First-principles data

r2SCAN run on magnesium cobalt silicide Mg3Co4Si4 (No. 217) finished: E_f = -0.29 eV atom⁻¹
r2SCAN run on intermetallic Ni2Pd6Pt (No. 12) finished: number of 3d electrons per nickel atom in filled states = 8.6, Ni 3d-band center vs. EF (occupied states) = -2.31 eV, number of 4d electrons per palladium atom in filled states = 9.3, Pd 4d-band center vs. EF (occupied states) = -2.79 eV, number of 5d electrons per platinum atom in filled states = 9.0, Pt 5d-band center vs. EF (occupied states) = -2.85 eV
r2SCAN run on nickel scandium selenide NiSc6Se5 (No. 12) finished: modulus of rigidity = 50.8 GPa, Young's modulus of elasticity = 123 GPa, ν = 0.21, density ρ = 4.90 g/cm3, bulk modulus of elasticity = 71.9 GPa, universal elastic anisotropy (AU) = 0.09
r2SCAN run on SrMg2InGa (I4mm) finished: C_abs/V of a small sphere in water (400–700 nm) = 19 μm²/μm³, C_abs/V of a small sphere in water (700–1350 nm) = 6.2 μm²/μm³